Formula & Space group & Theory & Position of the lowest unoccupied 4f level (r2SCAN+U) [eV] & Position of the highest occupied 4f level (r2SCAN+U) [eV] \\
\hline
EuS$_3$ & Aea2 & r²SCAN+U, with Eu²⁺ and U = 5 eV & 9.2 & -1.1 \\
FeB-type CuEu & - & r²SCAN+U, with Eu²⁺ and U = 5 eV & 8.4 & -2.0 \\
SrEuC$_2$O$_6$ & Pm & r²SCAN+U, with Eu²⁺ and U = 5 eV & 12.8 & 2.0 \\
EuSrTe$_2$ & R$\bar{3}$m & r²SCAN+U, with Eu²⁺ and U = 5 eV & 9.5 & -0.7 \\
cubic perovskite HfEuO$_3$ & - & r²SCAN+U, with Eu²⁺ and U = 5 eV & 12.2 & 1.3 \\
Eu$_2$BS$_3$Br & P2$_1$/m & r²SCAN+U, with Eu²⁺ and U = 5 eV & 10.5 & 0.3 \\
EuB$_2$O$_3$F$_2$ & P6$_3$cm & r²SCAN+U, with Eu²⁺ and U = 5 eV & 13.6 & 2.7 \\